Ba2SrCaC4O12 (Pm, no. 6) by B1WC (remark: doubtful: it includes the strain energy of another functional's geometry) → mixing energy relative to BaCaC2O6 and BaSrC2O6 in the P21/m structure 3.245 meV/atom